Formula; Space group; Functional; Formation energy [eV/atom]
GaAl2BAs4; No. 6; MACE-MPA-0+D3(BJ) (machine-learned potential); -0.15